Task: estimate the PET-MAD-S 1.6 (machine-learned potential) result for Mn2B(101) in I4/mcm, tetragonal (6.4 Å thick film).
Answer: γ_surf 3.8 J m-2

In experiments on bulk NiAl (CsCl structure, Pm-3m), the band gap is 0 eV (metallic, no gap).
Task: estimate the DFT-LDA result for B2 NiAl(110) in Pm-3m, cubic (18.4 Å thick film).
Answer: theoretical band-gap energy 0.0 eV

Q: What does PBE+D3(BJ) give for an atomically thin sheet of HfVS4 in C2/m, monoclinic (2 layers thick)?
A: The near-Fermi-level density of states (DOS, window half-width ≈ 0.2 eV) is 0.441 states/eV per atom, the spin polarization near the Fermi level is 89.27 % and the largest on-site spin moment is 0.931 Bohr magnetons.

Q: What does DFT (r2SCAN) give for NbVO5(010) in Cm, monoclinic (7.4 Å thick film)?
A: The conduction band minimum below the vacuum level is 5.0 eV.

Task: estimate the r²SCAN+rVV10 result for the (100) surface of AuIn4 in C2/m (6.1 Å film).
Answer: near-Fermi-level density of states (DOS, window half-width ≈ 0.2 eV) 0.464 states/eV per atom

Task: estimate the DFT (PBEsol) result for chalcopyrite ZnSnSb2(110) (8.9 Å thick film).
Answer: γ_surf 0.5 J m-2

Task: estimate the DFT (PBEsol) result for AgTlSe(010) in Pnma, orthorhombic (9.2 Å thick film).
Answer: conduction band minimum below the vacuum level 3.7 eV

Q: What does optB88-vdW give for a Ga dopant on a Si site (site 1 of 3) in SnSi3Ge4 in R3m, rhombohedral (sublattice concentration 1/12) (remark: doubtful: it includes the strain energy of another functional's geometry)?
A: The substitution energy is -0.3 eV.

Task: estimate the PBE+D3(BJ) result for a neutral vacancy on the S sublattice (site 3 of 3) in W2S3Se in P3m1, trigonal (24-atom supercell).
Answer: mean outward displacement of first-shell atoms from the defect site -0.043 Å and displacement d_max of the most displaced host atom 0.049 Å

Task: estimate the DFT (PBEsol) result for P substituting for S in Mg6O4SeS in P-3m1 (1 in 4).
Answer: near-Fermi-level density of states (DOS, window half-width ≈ 0.4 eV) 0.083 states/eV per atom

Task: estimate the DFT (PBEsol) result for Pt2Mo-type VNi2(001) in Immm, orthorhombic (3.8 Å thick film).
Answer: γ_surf 3.1 J m-2

Task: estimate the PBE+D3 result for Si substituting for Sb in K2Sb2Al2O7 in P-3m1 (1 in 4).
Answer: net μ_spin per cell 1 Bohr magnetons and largest on-site spin moment 0.985 Bohr magnetons

Q: What does DFT (PBE) give for Mo2C in Pbcn, orthorhombic?
A: The near-Fermi-level density of states (DOS, window half-width ≈ 0.4 eV) is 0.589 states/eV per atom.

Task: estimate the DFT-LDA result for a Co dopant on a Cu site (next to 4 Al and 4 Cu) in D03 Cu3Al (sublattice concentration 1/24) (remark: doubtful: the k-mesh, or the interpolation on it, may be too coarse).
Answer: near-Fermi-level density of states (DOS, window half-width ≈ 0.4 eV) 0.278 states/eV per atom

Q: What does DFT (r2SCAN) give for a neutral vacancy on the N sublattice in Zr2AlN MAX phase (32-atom simulation cell, with respect to the elemental phases) (remark: doubtful: it includes the strain energy of another functional's geometry)?
A: The defect formation enthalpy ΔH_f is 4.8 eV.

Task: estimate the DFT (PBEsol) result for NiZnSn8(100) in C222, orthorhombic (6.5 Å thick film) (remark: doubtful: it includes the strain energy of another functional's geometry).
Answer: γ_surf 0.5 J m-2